Computed values

W_Nb defect 2.2 Å below the Nb(110) surface; BEEF-vdW on rescaled rev-vdW-DF2 geometries (remark: the same calculation in rev-vdW-DF2 missed its lab check on pure metals); W-for-Nb substitution energy vs. solid tungsten and niobium -0.06 eV; E_segr from a like site at 4.6 Å depth to this site (negative if exothermic) 0.04 eV
Al3Ti(110) slab with one Mo atom substituted at the Ti site 4.0 Å below its Al-terminated surface; rev-vdW-DF2 (remark: this method missed its lab check on pure metals); Mo-for-Ti substitution energy vs. solid molybdenum and titanium 0.16 eV
Si-terminated ZrSi2(021) slab with F substituted at one Si site 0.4 Å below the surface, axes c < a < b, F relaxes off the site; BEEF-vdW on rescaled rev-vdW-DF2 geometries (remark: the same calculation in rev-vdW-DF2 missed its lab check on pure metals); E_f(F_Si) vs. HF(g) − 0.5 H2(g) and solid Si -1.12 eV; E_segr from a like site at 5.3 Å depth to this site (negative if exothermic) -2.84 eV
N in place of one Nb atom 1.2 Å below the Si-terminated NbSi2(10-12) surface, N relaxes off the site; RPBE on rescaled rev-vdW-DF2 geometries (remark: the same calculation in rev-vdW-DF2 missed its lab check on pure metals); N-on-Nb defect formation energy E_f (chemical potentials: gas-phase NH3 − 3/2 H2 for N, elemental solid for Nb) 3.55 eV; E_segr from a like site at 4.1 Å depth to this site (negative if exothermic) -1.87 eV
Cl replacing one Rh atom at a depth of 3.3 Å in Si-terminated RhSi(011) (MnP structure), axes b < a < c, Cl relaxes off the site; rev-vdW-DF2 (remark: this method missed its lab check on pure metals; a whole plane shifted sideways, so it may depend on the slab's size); E_f(Cl_Rh) vs. HCl(g) − 0.5 H2(g) and solid Rh 4.22 eV
Pt_Pd defect 1.9 Å below the Pd(100) surface; r2SCAN+rVV10 on rescaled rev-vdW-DF2 geometries (remark: the same calculation in rev-vdW-DF2 missed its lab check on pure metals); Pt-for-Pd substitution energy vs. solid platinum and palladium -0.09 eV; E_segr from a like site at 3.9 Å depth to this site (negative if exothermic) 0.02 eV
one Mo atom filling a single Co vacancy 0.1 Å beneath the Co/Si-terminated (100) facet of CoSi; r2SCAN+rVV10 on rescaled rev-vdW-DF2 geometries (remark: the same calculation in rev-vdW-DF2 missed its lab check on pure metals; the slab may have a lower magnetic state; the clean slab may be magnetic); E_f(Mo_Co) vs. solid Mo and FM bulk Co 1.06 eV
Zn substituting for one Al atom in the outermost atomic layer of Al-terminated Al3Ta(110); RPBE on rescaled rev-vdW-DF2 geometries (remark: the same calculation in rev-vdW-DF2 missed its lab check on pure metals); Zn-for-Al substitution energy vs. solid zinc and aluminum 0.12 eV; E_segr from a like site at 5.3 Å depth to this site (negative if exothermic) -0.31 eV
Zn in place of one Ni atom 0.3 Å below the Ni/Si-terminated NiSi(111) surface, axes b < a < c, Zn relaxes off the site; r2SCAN+rVV10 on rescaled rev-vdW-DF2 geometries (remark: the same calculation in rev-vdW-DF2 missed its lab check on pure metals); E_f(Zn_Ni) vs. solid Zn and FM bulk Ni 0.96 eV; E_segr from a like site at 4.0 Å depth to this site (negative if exothermic) -1.14 eV
Si_Rh defect 4.0 Å below the Rh(110) surface; RPBE on rescaled rev-vdW-DF2 geometries (remark: the same calculation in rev-vdW-DF2 missed its lab check on pure metals); Si-for-Rh substitution energy vs. solid silicon and rhodium -1.39 eV; E_segr from a like site at 5.2 Å depth to this site (negative if exothermic) -0.04 eV
F substituting for one Si atom at a depth of 0.5 Å in Si-terminated tetragonal MoSi2(112), F relaxes off the site; RPBE on rescaled rev-vdW-DF2 geometries (remark: the same calculation in rev-vdW-DF2 missed its lab check on pure metals; metastable, as a structure with a displaced host atom lies lower); E_f(F_Si) vs. HF(g) − 0.5 H2(g) and solid Si 0.08 eV; E_segr from a like site at 4.4 Å depth to this site (negative if exothermic) -3.69 eV
F_Al in the topmost plane of θ-CuAl2(001) (Al termination), F relaxes off the site; rev-vdW-DF2 (remark: this method missed its lab check on pure metals; metastable, as the impurity lies lower away from the site); E_f(F_Al) vs. HF(g) − 0.5 H2(g) and solid Al -1.37 eV; E_segr from a like site at 4.7 Å depth to this site (negative if exothermic) -1.61 eV